DFT results

formula  case  functional  remark  result
amorphous SiO2 with 4.1 OH per nm²  reaction O-H* + Mo(NtBu)2(NMe2)2 → O-Mo(NtBu)2(NMe2)* + HNMe2 (Mo(NtBu)2(NMe2)2 = bis(tert-butylimido)bis(dimethylamido)molybdenum) at a full inhibitor layer of butylphosphonic acid (bound by BuPO3H2 + OH* → PC4H10O3* + H2O; 3.4 per nm²), less one molecule per cell,, 1.45 nm² cell, gas at 10 Pa  transition-state theory on HSE06-D3(BJ)//r²SCAN+rVV10  not checked against measurements; a lower path may exist; one patch of a glass that a learned potential made; the slab has a lower form; with estimated vibrations  common logarithm of the net per-site reaction rate in s⁻¹ at 150 °C, competition from other reactions ignored -11.1; common logarithm of the net per-site reaction rate in s⁻¹ at 250 °C, competition from other reactions ignored -9.0; common logarithm of the net per-site reaction rate in s⁻¹ at 350 °C, competition from other reactions ignored -8.1
NiAl(110) (clean surface)  surface Ni atom (bonded to 6 Al and 4 Ni, and to C of the adsorbate; 0.1 Å below the adsorbate-free surface's top heavy atom) beside intact adsorbed HCOOH, at a coverage of 1.08/nm²  r²SCAN on r²SCAN+rVV10 geometries  -  ground-state q_Bader(Ni) -1.33 e; Bader charge on Ni in the core-hole state, including the charge of the hole -0.69 e
amorphous Si3N4 with 4.3 NH2 and 4.3 NH per nm²  reaction Mo(CO)6 → Mo(CO)5* + CO at a full inhibitor layer of 2,2,6,6-tetramethyl-3,5-heptanedione (enol) (bound by Hthd + NH2* → C11H19O2* + NH3; 1.7 per nm²), less one molecule per cell,, 1.16 nm² cell, gas at 10 Pa  transition-state theory on rev-vdW-DF2//r²SCAN+rVV10  not checked against measurements; its edge-sharing tetrahedra may be unusually reactive; one patch of a glass that a learned potential made; the reference layer relaxed to a lower form; the slab has a lower form; with estimated vibrations  activation energy of the reaction from the adsorbed state, from the local Arrhenius slope at 250 °C 1.26 eV; common logarithm of the forward reaction rate coefficient (per second, from the adsorbed state) at 250 °C 0.0; log10 kr (reverse reaction, kr in s⁻¹) at 250 °C 8.8; base-10 logarithm of the reactive sticking coefficient, 250 °C -12.6
free-standing monolayer 1T-SnSe2  -  r²SCAN+rVV10  such values missed their lab check  energy of the top of the valence band, referenced to the vacuum level -6.34 eV
InGaZnO₄ in the amorphous phase  Zn atom (bonded to 4 O; 3.69 Å from the defect) at an O vacancy (charge +2; the missing O was bonded to 1 In, 1 Ga and 1 Zn; nearest metals In at 2.1 Å, Zn at 2.2 Å, Ga at 2.4 Å, Zn at 2.9 Å and Zn at 3.0 Å)  LAK on r²SCAN geometries  such values missed their lab check; a learned potential made the glass; the sign means little, as η is near 1  ⁶⁷Zn quadrupole coupling constant (C_Q) 10.8 MHz
m-hafnium(IV) oxide  hafnium-site phosphorus, charge state -1  r2SCAN  -  QTAIM charge of a single O atom 4.8 Å away from the defect centre -1.29 e
bare Ru(0001)  W atom (in Cl3OW; bonded to O and 3 Cl, and to 2 Ru of the surface) of reacted WOCl4 (split into Cl3OW (on Ru) and Cl (on Ru)), coverage 0.99 per nm²  r²SCAN ΔSCF on r²SCAN+rVV10 geometries  not checked against measurements; other products may be lower; less sure for a transition metal in a compound  shift in tungsten 4f7/2 binding energy, after addition of the substrate's work function before adsorption, from that of tungsten bonded to O and 4 Cl in WOCl₄ vapour -5.13 eV; initial-state part of the W 4f7/2 shift (relative to W bonded to O and 4 Cl in gaseous WOCl4, after adding the adsorbate-free surface's work function) -1.90 eV; final-state (screening) part of the W 4f7/2 shift (relative to W bonded to O and 4 Cl in gaseous WOCl4, after adding the adsorbate-free surface's work function) -3.23 eV
an isolated pair of neutral Ru and Lu atoms  lowest electronic state found, relative to the separate atoms  scalar-relativistic PBE0  not checked against measurements  pair interaction energy at an interatomic distance of 1.4 Å 23.39 eV; pair interaction energy at an interatomic distance of 1.5 Å 12.04 eV; pair interaction energy at an interatomic distance of 1.6 Å 5.238 eV; pair interaction energy at an interatomic distance of 1.8 Å -0.790 eV; pair interaction energy at an interatomic distance of 2 Å -3.000 eV
amorphous In-Ga-O with In:Ga = 3:1  O atom (bonded to 3 In; 3.97 Å from the defect) at an O vacancy (charge +2; the missing O was bonded to 4 In and 1 Ga; nearest metals Ga at 2.2 Å, In at 2.2 Å, In at 2.4 Å, In at 2.5 Å and In at 2.6 Å)  r2SCAN  not checked against measurements; a learned potential made the glass; includes a lasting rearrangement of the glass; without the cell's charged background, about 0.2 eV higher per unit of positive charge; with the core hole its sign may differ  initial-state contribution to the O 1s binding energy shift from the average over O atoms in the defect-free film -0.18 eV; initial-state O 1s core-level shift (CLS) from the same atom's binding energy in the pristine structure 0.10 eV
reaction MoO2(acac)2* → MoO2(CH3C(O)CC(CH3)O)(acac)* + H* on Mo(110) precovered with 9.1 H per nm²  1.75 nm² cell, acac: acetylacetonate  rev-vdW-DF2  this method missed its lab check on clean surfaces' barriers  forward activation barrier from the adsorbed reactant 0.56 eV; ETS relative to the gas-phase reactant -5.04 eV; change in apparent activation energy relative to the clean surface, both measured from the gas phase 0.36 eV
reaction Mo((CH3)3CN)2(N(CH3)2)2* → Mo((CH3)3CN)2(N(CH3)2)* + N(CH3)2* on Si-terminated tetragonal MoSi2(112) precovered with 15.7 Si per nm²  A = 1.65 nm²  optB88-vdW//rev-vdW-DF2  the same calculation in rev-vdW-DF2 missed its lab check on clean surfaces' barriers; the surface itself rearranges; the layer rearranges into a lower form than its reference; the search may have missed a lower arrangement of the layer; the layer is metastable; the clean surface was searched harder than the layer; it binds differently on the clean surface  change in apparent activation energy relative to the clean surface, both measured from the gas phase -0.20 eV
single Ru adatom on bare CoSi2(111), ending in a Si-Co-Si trilayer  -  r²SCAN+rVV10  this method missed its lab check on barriers; functionals disagree on its spin  activation energy for adatom hopping along the easiest direction 2.267 eV
(10-10)-cut slab of B4 (wurtzite, P63mc) AlN with 6 cationic layers and vacuum on both sides  cell: 2×1, cell area: 31 Å², H₂O uptake: 4 per face per cell  one-shot HSE06 on r²SCAN+rVV10 orbitals and geometries  the same calculation in r2SCAN+rVV10 missed its lab check  surface energy per unit area (mean of both faces, relative to the crystal and free H2O at 0 K) -2.32 J/m2; total-energy change on adsorption per H₂O added to the pristine slab (negative if stabilizing) -2.252 eV
F/H-terminated GaN(10-10) (one F per surface Ga, one H per surface N)  etch step *NH + HBr(g) → Br (on 1 Ga) + *NH-H (HBr splitting its H-Br bond), in-plane cell area of 0.99 nm²  r²SCAN+rVV10  not checked against measurements  intrinsic activation barrier (referenced to the adsorbed reactants) 1.87 eV; TS energy relative to isolated reactants 1.37 eV; reverse barrier 0.56 eV
dissociative attachment of a free electron to TaF₄(NH₂) (gas phase, products TaF₃(NH₂)⁻ and F)  -  PBE0-D3(BJ)//ωB97X-D3(BJ)  not checked against measurements  thermodynamic threshold energy at 0 K 4.86 eV
amorphous Ga-Zn-O with Ga:Zn = 1:5  O atom (of a hydroxyl; neighbours Zn at 1.93 Å (which has 4 O), Zn at 2.06 Å (4 O); H at 0.988 Å; 0.99 Å from the defect) at interstitial H (charge -1; as a hydroxyl; nearest metals Zn at 2.4 Å, Zn at 2.4 Å, Zn at 2.6 Å, Zn at 2.6 Å and Zn at 3.3 Å)  HSE06 ΔSCF on r²SCAN geometries  a learned potential made the glass; it may ionize in a larger cell; metals trap two of the electrons, and in HSE06 such forms are almost never as stable as charge +1; includes a lasting rearrangement of the glass; without the cell's charged background, about 0.2 eV higher per unit of positive charge  ΔBE(O 1s) relative to the O mean in the defect-free film 0.41 eV
W_6 on bare Si(100)-p(2×2) with tilted (buckled) dimers  minimum-energy configuration found, non-reacted with the surface  r²SCAN+rVV10  this method missed its lab check; may include a change of the surface itself; an atom lies within the surface; a larger cell may hold a lower, longer shape; rests on an intact structure that is metastable against reacting with the surface  energy to remove one atom from the cluster as an isolated adatom 2.15 eV
hydroxylated rutile SnO₂ (110) surface with terminal and bridging OH densities of 4.7 and 4.7 nm⁻² respectively  reaction (O)2Sn(NMe2)2* + H2O → (O)2Sn(NMe2)(OH)* + HNMe2 (co-reactant's ligand exchange; following O-H* + Sn(NMe2)4 → O-Sn(NMe2)3* + HNMe2 and then O-H* + O-Sn(NMe2)3* → (O)2Sn(NMe2)2* + HNMe2; the grafted Sn is bonded to two O of the surface), surface supercell of 1.29 nm²  transition-state theory on rev-vdW-DF2//r²SCAN+rVV10  r2SCAN+rVV10 missed its lab check on barriers; a lower path may exist; sensitive to the slab's thickness; the products lie above the transition state; the starting fragment isn't quite the equation's  log10 of the gas-surface reaction rate in s⁻¹ per free site at a reactant gas pressure of 1 Torr and 100 °C 4.4; log10 of the gas-surface reaction rate in s⁻¹ per free site at a reactant gas pressure of 1 Torr and 200 °C 3.7; log10 of the gas-surface reaction rate in s⁻¹ per free site at a reactant gas pressure of 1 Torr and 300 °C 3.3; log10 of the gas-surface reaction rate in s⁻¹ per free site at a reactant gas pressure of 1 Torr and 400 °C 3.1; common logarithm of the rate constant in s⁻¹ for the adsorbed reactant to cross the barrier at 100 °C 6.7; common logarithm of the rate constant in s⁻¹ for the adsorbed reactant to cross the barrier at 200 °C 8.0
freestanding (100)-oriented brookite (Pbca) TiO₂ film 6 cation layers thick  Miller indices referred to a 9.2 × 5.4 × 5.1 Å cell, under +2% biaxial strain, clean surfaces  HSE06 on r²SCAN+rVV10 geometries  not checked against measurements; the k-mesh can miss a band edge  ionization energy averaged over both surfaces 8.89 eV; average electron affinity (EA) of the top and bottom surfaces 5.05 eV; theoretical bandgap energy (counting any surface states) 3.84 eV
organosilicate glass (SiCOH) with two methyl groups to three Si (modelled as Si27C18O45H54)  reaction Si-O + H2O → Si-OH + H-O of one molecule with one Si-O bond, mean over 3 typical bonds  PBE0-D3(BJ) on r²SCAN+rVV10 geometries  barely checked against measurements; the glass is a bond-switching model; probably about 0.2 eV too low, to judge by coupled cluster on molecules  barrier height ΔE‡ relative to the infinitely separated molecule and glass 1.49 eV; Ea (from the molecule's lowest state next to the bond) 1.84 eV
reaction of NbO(OH)₂–ONbO(OH)₂ (model compound for Nb₂O₅) with HF and the H₃O⁺ ion that cleaves the Nb–O linkage in water  explicit solvation by 3 extra waters, 1 molar etchant in preassociated form, bond from metal to entering group formed first  LC-ωPBE-D3(BJ)/SMD//B3LYP-D4  this method missed its lab check; the change with temperature is unreliable; the metal has fewer neighbors than in many solids, so may react far more easily than its film; the metal may hold too few waters; ωB97M-V's barriers on metals are below measured ones; forms with a further bridge, which can be much lower, were left out  log10 of the reaction rate per bond in 1/s from the Eyring equation at 80 °C with the preassociated etchant complex at 1 M 8.3
amorphous Ga-Zn-O with Ga:Zn = 5:1  Ga atom (neighbours O at 1.90, 1.90, 1.94, 1.95 and 2.00 Å; nearest metal Ga at 2.98 Å; 4.97 Å from the defect) at an O vacancy (charge +1; the missing O was bonded to 1 Ga and 2 Zn; nearest metals Ga at 1.9 Å, Zn at 2.3 Å, Zn at 2.5 Å, Ga at 3.3 Å and Ga at 3.5 Å)  HSE06 on r²SCAN geometries  a learned potential made the glass; this form is never the stable one in HSE06  s contribution to the local spin moment in the PAW sphere 0.004 electrons; p contribution to the atom's net spin in its projector augmented-wave (PAW) sphere 0.003 electrons; d-projected spin population within the atomic PAW sphere 0.001 electrons
R3m-phase InGaZnO₄ doped on the Ga site at Nb/(Nb + Ga) = 25 at.% (3.1×10²¹ Nb atoms/cm³)  gallium and zinc occupying different crystal layers, neutral dopant superlattice, r2SCAN cell parameters of the undoped host, site symmetry m (Cs), SOC excluded  r2SCAN  not checked against measurements  theoretical energy gap of the pure host crystal 1.748 eV
Pca2₁ Hf₀.₅Zr₀.₅O₂  (001) film, +3% epitaxial strain, one Hf₁₆Zr₁₆O₆₄ SQS supercell  r²SCAN+rVV10  not checked against measurements  mean static relative permittivity at constant strain 26.9; out-of-plane static relative permittivity of the film, strain-clamped 27.3; mean optical dielectric constant 4.88; static relative permittivity εr along the long axis a at constant strain 21.4; strain-clamped static dielectric constant εbb 32.2; static k value along the polar c axis at fixed strain 27.3